Simulation summary

* SmMn₄Co₈ (space group I4/mmm): r2SCAN site moments without 4f moments (Sm) -0.30 μB, site moments without 4f moments (Mn) 3.14 μB